Computed values

| Formula | System | Theory | Remark | Result |
|---|---|---|---|---|
| amorphous SiO2 bearing 4.1 fluorine atoms per square nanometer | tetrakis(ethylmethylamido)hafnium adsorbed, 1.45 nm² surface unit cell | transition-state theory on optB88-vdW//r2SCAN+rVV10 | not checked against measurements; one patch of a glass that a learned potential made; the slab has a lower form | Arrhenius activation energy of molecular desorption (250 °C) 1.36 eV; log10 of the rate constant of molecular desorption in s⁻¹ (150 °C) 5.4; log10 of the rate constant of molecular desorption in s⁻¹ (250 °C) 8.5; log10 of the rate constant of molecular desorption in s⁻¹ (350 °C) 10.6; log10 of the rate constant of molecular desorption in s⁻¹ (450 °C) 12.1 |
| a-HfO2 (6.7 OH/nm²) | reaction C8H11O2Si* + H2O → C8H12O3Si + H* at a full inhibitor layer of trimethoxy(phenyl)silane (bound by SiPh(OMe)3 + H* → SiC8H11O2* + CH4O; 2.5 per nm²), 1.19 nm² surface unit cell | HSE06-D3(BJ)//r2SCAN+rVV10 | r2SCAN+rVV10 missed its lab check on layers' densities and losses; a higher saddle may lie on the way; one patch of a glass that a learned potential made | activation barrier (from the adsorbed state) 1.53 eV; transition-state energy (relative to the separated reactants) 0.91 eV |
| clean TiN(100) | reaction [C2H5S]* + MoCl5 → Cl* + [C2H5S]MoCl4* at a full inhibitor layer of diethyl disulfide (bound by Et2S2 → 2 C2H5S*; 2.8 per nm²), 1.78 nm² surface unit cell | r2SCAN+rVV10 | not checked against measurements | reaction energy (from the separated reactants to the adsorbed products) -1.57 eV |
| bare (0001) face of ruthenium | reaction HfCl4 → HfCl3* + Cl* at a full inhibitor layer of butylphosphonic acid (bound by BuPO3H2 → PC4H10O3* + ½ H2; 5.7 per nm²), less one molecule per cell,, surface cell area 1.57 nm², p = 10 Pa | transition-state theory on optB88-vdW//r2SCAN+rVV10 | not checked against measurements; from a constrained structure, not a true saddle; the inhibitors move aside, over an unknown barrier; the reference layer relaxed to a lower form; the top may be a constrained point on the way into the layer; with estimated vibrations | log10 of the net rate per site in s⁻¹, ignoring competing reactions (250 °C) -14.7; log10 of the net rate per site in s⁻¹, ignoring competing reactions (350 °C) -12.4 |
| bare (110) face of copper | reaction C4H9S* → C4H8 + SH* at a full inhibitor layer of butanethiol (bound by BuSH → C4H9S* + ½ H2; 5.6 per nm²), 1.08 nm² surface unit cell | r2SCAN+rVV10 | this method missed its lab check on layers' densities and losses; other bonds change too | activation barrier 1.62 eV |
| W(110)-(2×1)-O (0.5 ML, threefold hollow sites) | reaction Hf(NMe2)4 → Hf(NMe2)3* + NMe2* (Hf(NMe2)4 = tetrakis(dimethylamido)hafnium) at a full inhibitor layer of butanethiol (bound by BuSH → C4H9S* + ½ H2; 5.3 per nm²), 1.70 nm² surface unit cell | r2SCAN+rVV10 | not checked against measurements; from a constrained structure, not a true saddle | transition-state energy (relative to the separated reactants) 5.71 eV; activation barrier (from the adsorbed state) 6.35 eV |
| (0001)-oriented β-Si3N4 surface functionalized with chlorine at 6.0 atoms/nm² and NH at 6.0 groups/nm² | reaction N-H* + HfCp(NMe2)3 → N-Hf(C5H5)(NMe2)2* + HNMe2 (HfCp(NMe2)3 = (cyclopentadienyl)tris(dimethylamido)hafnium), surface cell area 1.50 nm², p = 10 Pa | transition-state theory on rev-vdW-DF2//r2SCAN+rVV10 | this method missed its lab check on sticking probabilities; a higher saddle may lie on the way; an unconfirmed saddle; an upper limit; the final products' energy is unknown; the product isn't quite the equation's; with estimated vibrations | log10 of the net rate per site in s⁻¹, ignoring competing reactions (150 °C) -40.9; log10 of the net rate per site in s⁻¹, ignoring competing reactions (250 °C) -34.3; log10 of the net rate per site in s⁻¹, ignoring competing reactions (350 °C) -29.8; log10 of the net rate per site in s⁻¹, ignoring competing reactions (450 °C) -26.5 |
| amorphous Al2O3 with 7.2 OH per nm², carrying the product of O-H* + Ru(EtCp)(NC4H4) → O-Ru(EtCp)* + pyrrole | reaction Ru(EtCp)* + H2 → RuH* + EtCpH, 1.11 nm² cell, gas at 10 Pa | transition-state theory on ωB97M-V//r2SCAN+rVV10 | not checked against measurements; from a constrained structure, not a true saddle; one patch of a glass that a learned potential made; the precursor's own reaction is doubtful; the reference surface relaxed to a lower form; the slab has a lower form; with estimated vibrations | log10 of the net rate per site in s⁻¹, ignoring competing reactions (150 °C) -33.3; log10 of the net rate per site in s⁻¹, ignoring competing reactions (250 °C) -25.5; log10 of the net rate per site in s⁻¹, ignoring competing reactions (350 °C) -20.2; log10 of the net rate per site in s⁻¹, ignoring competing reactions (450 °C) -16.4 |
| bare (110) face of molybdenum | reaction MoF6 → MoF5* + F* at a full inhibitor layer of 3-hexyne (bound by hexyne → C6H9* + ½ H2; 3.3 per nm²), 1.54 nm² surface unit cell | r2SCAN+rVV10 | not checked against measurements; the top may be a constrained point on the way into the layer | shift of the transition-state energy by the inhibitor (inhibited less uninhibited surface, each at its best site) 2.55 eV |
| bare (111) face of platinum | MoO2Cl2 adsorbed on a full inhibitor layer of pyridine (bound by pyridine → C5H4N* + ½ H2; 4.2 per nm²), less one molecule per cell,, 1.67 nm² surface unit cell | transition-state theory on rev-vdW-DF2//r2SCAN+rVV10 | not checked against measurements; with estimated vibrations | Arrhenius activation energy of molecular desorption (400 °C) 1.13 eV; log10 of the rate constant of molecular desorption in s⁻¹ (250 °C) 6.5; log10 of the rate constant of molecular desorption in s⁻¹ (400 °C) 8.9; log10 of the rate constant of molecular desorption in s⁻¹ (550 °C) 10.5 |